r2SCAN+rVV10 gives wurtzite AlN with Be on 16.7% of the cation sites and Sn on 16.7% of the cation sites (stress-free, one quasi-random Al32Be8Sn8N48 cell) a mean atomic charge of Al from Bader analysis of 2.50 e and a mean atomic charge of Sn from Bader analysis of 2.04 e.

r2SCAN+rVV10 gives rock salt AlN with Zn on 16.7% of the cation sites and Ge on 16.7% of the cation sites (stress-free, one quasi-random Al32Zn8Ge8N48 cell) a mean atomic charge of Al from Bader analysis of 2.54 e, a mean atomic charge of Ge from Bader analysis of 2.17 e, a mean atomic charge of Zn from Bader analysis of 1.22 e and a mean atomic charge of N from Bader analysis of -2.25 e.